Within HSE06 hybrid DFT, ZnCdC2N4 [P2/m] (remark: doubtful: it includes the strain energy of another functional's geometry) is found to have an energy of mixing from CdCN2 and ZnCN2 in the R-3m structure of 17.60 meV/atom.